Calculated properties

* substrate-free HfO₂ film 2 cation layers thick, cut parallel to the (001) plane of the monoclinic P21/c crystal, 2 O removed per 26 Å² of each surface, with 2 F added in place of each: one-shot HSE06 on r²SCAN+rVV10 orbitals and geometries (remark: not checked against measurements; the k-mesh can miss a band edge) depth of the bulk conduction band minimum below the mean vacuum level of the two faces 4.63 eV
* a free-standing (100) film of 8 cation layers cut from antipolar orthorhombic (Pbca) Hf0.5Zr0.5O2, indexed on a 10.0 × 5.2 × 5.1 Å cell, Hf and Zr in alternate planes, bare: r²SCAN+rVV10 (remark: not checked against measurements; the k-mesh can miss a band edge) depth of the bulk conduction band minimum below the mean vacuum level of the two faces 3.34 eV
* 6-cation-layer free-standing (001) slab of C2/m θ-Al₂O₃, indexed on a 11.8 × 2.9 × 5.6 Å cell, 2×1 cell, with 2 × (O replaced by NH) on each face per 34 Å² cell: one-shot HSE06 on r²SCAN+rVV10 orbitals and geometries (remark: not checked against measurements; sensitive to the arrangement of H; the k-mesh can miss a band edge) depth of the bulk conduction band minimum below the mean vacuum level of the two faces 1.16 eV
* substrate-free ZrO₂ film 8 cation layers thick, cut parallel to the (011) plane of the monoclinic P21/c crystal, 38 Å² surface cell, 2 H₂O added to each of the top and bottom faces: r²SCAN+rVV10 (remark: not checked against measurements; sensitive to the arrangement of H; the k-mesh can miss a band edge) depth of the bulk conduction band minimum below the mean vacuum level of the two faces 2.58 eV
* self-standing TiO₂(100) film of 6 cationic layers derived from the bulk brookite structure, Miller indices referred to a 9.2 × 5.4 × 5.1 Å cell, clean surface: one-shot HSE06 on r²SCAN+rVV10 orbitals and geometries (remark: not checked against measurements; one-shot gaps come out too wide in this compound; the k-mesh can miss a band edge) mean electron affinity of the two faces 4.54 eV, theoretical band gap Eg (counting any surface states) 4.27 eV
* (-201)-oriented freestanding β-Ga₂O₃ (C2/m) film 6 cation layers thick, 2 HF adsorbed per side per 45 Å², (2×1) surface unit cell, indices of the 12.2 × 3.0 × 5.8 Å bulk cell: one-shot HSE06 on r²SCAN+rVV10 orbitals and geometries (remark: not checked against measurements; sensitive to the arrangement of H; the k-mesh can miss a band edge) depth of the bulk conduction band minimum below the mean vacuum level of the two faces 3.81 eV
* substrate-free film of 8 cation planes cut parallel to (100) from a halite-type AlN crystal (Fm-3m), no adsorbates: HSE06 on r²SCAN+rVV10 geometries (remark: not checked against measurements; the k-mesh can miss a band edge) depth of the bulk conduction band minimum below the mean vacuum level of the two faces -0.82 eV
* wurtzite GaN (0001) slab model (space group P63mc, 3 cation layers, no substrate), 2×2 in-plane supercell, A = 35 Å², 3 OH⁻ added to the positive termination and an equal number of H⁺ to the negative one: one-shot HSE06 on r²SCAN+rVV10 orbitals and geometries (remark: not checked against measurements; sensitive to the arrangement of H; the k-mesh can miss a band edge) electron affinity χ of the positively poled surface, referenced to the bulk conduction band minimum 4.21 eV, electron affinity of the P− face measured from the bulk EC 1.79 eV